Calculated properties

1. amorphous In-Ga-Zn oxide (In:Ga:Zn = 1:3:2), O atom (bonded to 1 Ga and 2 Zn; 1.86 Å from the defect) at an O vacancy holding two H (charge +2; as one H on metal and a hydroxyl; the missing O was bonded to 2 Ga and 1 Zn; nearest metals Ga at 1.7 Å, Zn at 1.9 Å, Ga at 2.5 Å, Ga at 3.1 Å and In at 3.5 Å): r²SCAN (remark: not checked against measurements; a learned potential made the glass; without the cell's charged background, about 0.2 eV higher per unit of positive charge; with the core hole its sign may differ) initial-state O 1s core-level binding energy shift relative to the O average in the defect-free film -0.10 eV, initial-state O 1s core-level shift (CLS) from the same atom's binding energy in the pristine structure 0.32 eV
2. non-crystalline InGaZnO4, O atom (bonded to 2 In, 1 Ga and 1 Zn; 2.50 Å from the defect) at an O vacancy holding two H (charge +2; as one H on metal and a hydroxyl; the missing O was bonded to 2 In, 1 Ga and 1 Zn; nearest metals Ga at 2.0 Å, In at 2.2 Å, Zn at 2.5 Å, In at 2.5 Å and Zn at 3.2 Å): r²SCAN (remark: not checked against measurements; a learned potential made the glass; without the cell's charged background, about 0.2 eV higher per unit of positive charge; with the core hole its sign may differ) initial-state O 1s core-level binding energy shift relative to the O average in the defect-free film -0.17 eV, initial-state O 1s core-level shift (CLS) from the same atom's binding energy in the pristine structure 0.12 eV
3. amorphous In-Zn oxide (In:Zn = 5:1), O vacancy holding one H (charge +1): r²SCAN (remark: not checked against measurements; a learned potential made the glass; without the cell's charged background, about 0.2 eV higher per unit of positive charge; with the core hole its sign may differ) initial-state O 1s BE shift (avg. over O within 4 Å of the defect vs. same atoms without it, avg. of 6 sites) 0.12 eV, ΔBE(O 1s) (initial state, with defect minus without for the same atoms, mean over O at r ≤ 4 Å from the defect, min over 6 sites) 0.03 eV, O 1s core-level shift ΔEB in the initial-state approximation, averaged over all O within 4 Å of the defect and referenced to those atoms without the defect (highest value among 6 sites) 0.19 eV